rev-vdW-DF2 gives the reaction WI2* → WI* + I* on W(110) (remark: the path may not begin at the reactant's pose) a d(W–I) at the transition state for the bond being cleaved of 3.12 Å, a rigid-slab imaginary frequency at the first-order saddle point, given as a positive number of 34 cm^-1, a net charge on the adsorbate at the saddle point (Bader partitioning) of -0.69 e and a ZPE correction to E<sub>a</sub>,fwd of 0.00 eV.